DD-RSH-CAM run on Al7BN8 (Cm), Mn on the B site (Mn_{B}), alloy with an ordered atomic arrangement finished: Mn–N nearest-neighbour bond length for charge +2 = 1.91 Å, Mn dopant offset from the lattice site at q = +2 = 0.12 Å, Mn–N nearest-neighbour bond length for charge +1 = 1.95 Å, Mn dopant offset from the lattice site at q = +1 = 0.15 Å, Mn–N nearest-neighbour bond length for charge 0 = 1.94 Å, Mn dopant offset from the lattice site at q = 0 = 0.11 Å